First-principles data

According to DFT-HSE06, Al₂MoTi₂ in Amm2 (remark: doubtful: it includes the strain energy of another functional's geometry) has an E_f of -0.27 eV atom⁻¹.
According to DFT-HSE06, InGaBP3 in Cm (remark: doubtful: it includes the strain energy of another functional's geometry) has an E_f of -0.25 eV atom⁻¹.
According to MACE-MPA-0 (machine-learned potential), ordered CoGa₀.₅Al₀.₅ in P4/mmm has an E_f of -0.45 eV atom⁻¹.
According to AM05, Sn₂Pb₅S₅Se₂ in R3m has an E_f of -0.48 eV atom⁻¹.
At the DFT-HSE06 level, WV₄Hf in F4̄3m shows an E_f of -0.04 eV atom⁻¹.
At the DFT-HSE06 level, MgScAlHfN4 in P2/m shows an E_f of -1.56 eV atom⁻¹.
At the DFT (LDA) level, AlLiCa in P6̄2m shows an E_f of -0.08 eV atom⁻¹.
At the DFT (LDA) level, TiRhPtIn in I-4m2 shows an E_f of -0.74 eV atom⁻¹.
According to r2SCAN+rVV10, Al8AsN7 in F-43m (remark: doubtful: it includes the strain energy of another functional's geometry) has an E_f of -1.31 eV atom⁻¹.
According to DFT-PBEsol, CdZnMg₄Se₆ in C2/m has an E_f of -0.97 eV atom⁻¹.
According to DFT-r2SCAN, Cu2Hg2Ga2TeS5 in P1 has an E_f of -0.47 eV atom⁻¹.
According to RPA@r2SCAN, MgAg₂SiO₄ in I4̄2m has an E_f of -1.93 eV atom⁻¹.